Computed values

| Crystal | Case | Method | Remark | Result |
|---|---|---|---|---|
| zero-bias junction of FE Hf0.5Zr0.5O2(001) (Pca2_1) with Ti-terminated TiN(111) on both sides | 8 cation planes thick, ordered alloy, rock-salt TiN strained to fit the film, single domain, polarization counted from cubic fluorite, with Si in place of all the outermost cations at its top interface, polarized away from the top interface | r²SCAN+rVV10 | not checked against measurements; an interface reacted; the film became distorted at an interface | zero-field out-of-plane polarisation of the structure at the film centre, referenced to the cubic fluorite phase 43.3 μC/cm²; mid-film electric displacement 40.0 μC/cm²; out-of-plane strain at the film center relative to bulk with the same in-plane lattice parameters 0.3 % |
| (0001)-oriented wurtzite Ga0.67Sc0.33N between short-circuited silicon-terminated NiSi2(111) electrodes | 8-cation-plane film, zigzag-chain ordered alloy, fluorite NiSi2 electrodes strained in-plane to match the film, sharp interfaces, single domain | r²SCAN+rVV10 | not checked against measurements | zero-field P_z of the mid-film structure (layered hexagonal reference) 114.9 μC/cm²; mid-film electric displacement 114.7 μC/cm²; out-of-plane strain at the film center relative to bulk with the same in-plane lattice parameters 0.1 %; bulk value of the average out-of-plane cation–anion polar shift 0.58 Å |